DFT results

1. CaRhZn11 (C2/m): r²SCAN volume-normalised absorption cross-section of a small spherical particle in water over 400–700 nm 15 μm²/μm³, volume-normalised absorption cross-section of a small spherical particle in water over 700–1350 nm 3.0 μm²/μm³
2. Mg14HfZr (Pm): r²SCAN N(EF) with SOC 0.49 per eV per atom, cohesive energy with SOC 2.19 eV/atom